Co2CrSi in Fm-3m, no. 225 by DFT-PBE -> density of states within about 0.4 eV of the Fermi level 0.613 states/eV per atom, largest spin moment on one atom 1.937 μB
InGaO3 (0001) surface in R-3, no. 148, t_film = 9.4 Å by PBE0@PBE -> computed smallest direct gap 4.210 eV; vs expt.: bulk InGaO3 (β-Ga2O3 type, C2/m): band gap 3.3 eV (approximate)